First-principles data

Task: estimate the HSE06 result for GdFeC2 (Amm2) (remark: doubtful: it includes the strain energy of another functional's geometry).
Answer: formation energy per atom -0.1 eV per atom

Task: estimate the r2SCAN result for a Sn atom occupying a Ge lattice site (Sn_{Ge}) in melilite-type Ba2MgGe2O7 (1 in 4).
Answer: lattice parameter a 8.447 angstrom, c 5.628 angstrom, average bond length at the dopant site (4 nearest neighbors) 1.949 angstrom and relative change in volume per atom 2.630 %

Task: estimate the sX-LDA result for Mg4Ga2BiSbN8 (Pm, #6) (remark: doubtful).
Answer: orientationally averaged effective hole mass (harmonic average) 1.449 m_0

Q: What does HSE06 give for a LaZrPd2(110) slab (P4/mmm, #123) (7.1 Å film)?
A: The theoretical energy band gap is 0.0 eV.